First-principles data

crystal & space group & functional & onset of direct absorption at 1 per μm [eV] & calculated onset above band gap [eV] & onset of direct absorption at 10 per μm [eV] & direct absorption at 589 nm [per μm] & efficiency of an ideal solar cell 0.5 μm thick by direct absorption [%] \\
\hline
PuSr2K3O6 & C2/m & r2SCAN shifted to the HSE06 gap & 3.90 & 0.74 & 5.20 & 0.00 & 0.4 \\